Calculated properties

Task: estimate the PBEsol result for GeSc2Te4 [I-4m2] (+1.6% biaxial strain in the (001) plane).
Answer: strain energy 6.237 meV per atom and mean in-plane stress (negative in compression) 2.135 GPa